First-principles data

[r2SCAN+rVV10] C10H18O7 (space group P21): E(VB) − E(VB−1) = 0.00 eV
[r2SCAN+rVV10] RbNaLaBr5 (space group C2/c): E(VB) − E(VB−1) = 0.04 eV
[r2SCAN+rVV10] C19H13ClN2 (space group P-1): E(VB) − E(VB−1) = 0.01 eV
[r²SCAN] LiGa2SbO6 (space group C2/c): E(VB) − E(VB−1) = 0.19 eV